DFT results

Task: estimate the SevenNet-0 (machine-learned potential) result for SrNbO3 [P4/mbm].
Answer: total energy with respect to the I4/mcm structure 1.11 meV/atom